Computed values

Q: What does r²SCAN-L give for the (010) facet of ScPt2Si in Cmcm (14.6 Å film)?
A: The work function is 3.56 eV.

Task: estimate the DFT (PBEsol) result for the (110) facet of YNiCu in Pmma (9.4 Å film).
Answer: work function 3.23 eV

Task: estimate the optB86b-vdW result for the (001) facet of TiCoAl in Cmcm (8.0 Å film).
Answer: work function 4.26 eV

Q: What does DFT (PBEsol) give for the (100) facet of Au8In in C2/m (17.2 Å film)?
A: The work function is 5.00 eV.

Task: estimate the HSE06 hybrid DFT result for a film, in (010) orientation, of Pt5In (about 12 Å thick, with Cu for the outermost Pt) (remark: doubtful).
Answer: work function 3.85 eV

Task: estimate the r2SCAN meta-GGA result for Te_S (next to 3 Sn) in a sheet of TaSn2S4Se2 (1 in 12) (remark: doubtful).
Answer: work function 5.45 eV

Task: estimate the HSE12s result for a film, in (100) orientation, of Fe2CoPdNi2 (about 11 Å thick (on the ordered crystal's own axes), with Au for the outermost Ni).
Answer: work function 4.06 eV

Q: What does r2SCAN meta-GGA give for the (110) facet of AuInSb in F-43m (7.1 Å film)?
A: The work function is 4.54 eV.

Q: What does MS-B86bl give for the (100) facet of AuSn3Sb in P21/c (9.6 Å film)?
A: The work function is 4.17 eV.

Task: estimate the DFT (PBEsol) result for a (11-20) film of Pt2Al3 (about 8 Å thick) (remark: doubtful: the k-mesh, or the interpolation on it, may be too coarse).
Answer: work function 4.84 eV

Q: What does DFT (PBEsol) give for a film, in (10-10) orientation, of Fe3Ga (about 13 Å thick, with Ni for the outermost Fe)?
A: The work function is 4.78 eV.

Task: estimate the optB88-vdW result for the (110) facet of Hf2MnRh in P4/mmm (4.5 Å film).
Answer: work function 3.58 eV

Q: What does HSE06 hybrid DFT give for Pb_Ga (next to 1 In, 2 S and 1 Se) in a sheet of In3Ga3SSe5 (1 in 9) (remark: doubtful: the k-mesh, or the interpolation on it, may be too coarse)?
A: The work function is 5.30 eV.

Q: What does HSE06 hybrid DFT give for the (100) surface of BaAg2BSe4 in I-42m (17.0 Å film)?
A: The work function is 5.47 eV.

Task: estimate the HSE06 hybrid DFT result for a film, in (110) orientation, of ZrTe (about 10 Å thick) (remark: doubtful: this k-mesh is coarse for a metal).
Answer: work function 3.75 eV

Q: What does HSE06 hybrid DFT give for the (110) facet of FePt5Zn4 in P4/mmm (4.0 Å film)?
A: The work function is 4.78 eV.

Task: estimate the r²SCAN+SOC result for the (100) facet of CeRuSi3 in I4mm (4.1 Å film).
Answer: work function 4.28 eV

Q: What does HSE06 hybrid DFT give for the (10-10) facet of Ca3PdIn3Ge2 in P-62m (6.3 Å film)?
A: The work function is 3.56 eV.

Q: What does HSE06 hybrid DFT give for the (001) facet of SrY2Ni4Ga2 in C2/m (7.8 Å film)?
A: The work function is 2.98 eV.

Q: What does DFT (PBEsol) give for the (110) facet of Hf3RuPd2 in P4/mmm (9.0 Å film)?
A: The work function is 4.10 eV.

Task: estimate the rVV10 result for a 2D form of Hf2VS4Te2 in C2/m (2 layers).
Answer: work function 5.53 eV

Task: estimate the r2SCAN meta-GGA result for a film, in (010) orientation, of IrTe5 (about 8 Å thick).
Answer: work function 4.95 eV

Q: What does r2SCAN meta-GGA give for the (100) facet of ZrRhCuSi2 in I-4m2 (3.7 Å film)?
A: The work function is 4.21 eV.

Q: What does DFT (PBEsol) give for the (10-10) facet of La3Pd2NiSn3 in P-62m (19.7 Å film)?
A: The work function is 2.80 eV.

Task: estimate the HISS result for the (100) facet of CaCu2Al2 in I4/mmm (8.3 Å film).
Answer: work function 3.80 eV

Q: What does DFT (PBEsol) give for the (001) facet of PtCu5 in P2/m (18.7 Å film)?
A: The work function is 4.98 eV.

Task: estimate the r2SCAN meta-GGA result for the (001) surface of Sc2CrC2 in C2/m (16.5 Å film).
Answer: work function 3.24 eV

Task: estimate the vdW-DF3-opt2 result for a film, in (0001) orientation, of Au3Cu (about 12 Å thick ({0001} on the underlying hexagonal axes)).
Answer: work function 5.46 eV

Task: estimate the DFT-LDA result for the (10-11) facet of hexagonal FeGe (10.6 Å film).
Answer: work function 4.98 eV

Q: What does AM05 give for the (010) surface of Ta2Mo2C3 in C2/m (6.2 Å film)?
A: The work function is 3.49 eV.

Task: estimate the DFT-LDA result for the (100) facet of ordered PtGe0.5Sn0.5 in Pmmn (6.0 Å film).
Answer: work function 4.91 eV

Task: estimate the r2SCAN meta-GGA result for the (101) facet of BaFe2Si2 in I4/mmm (15.2 Å film).
Answer: work function 3.57 eV